Calculations on In3AlGe4O14 [No. 166] with LAK yield a calculated band gap of 2.6 eV.

Calculations on Mg2Hg4SeTe5 [No. 8] with HSE06 yield a calculated band gap of 0.7 eV.

Calculations on RuCu2 [P-3m1] with HSE06 yield a calculated band gap of 0.0 eV.

Calculations on carbon ditelluride [No. 167] with r²SCAN+D3(BJ) yield a calculated band gap of 1.2 eV.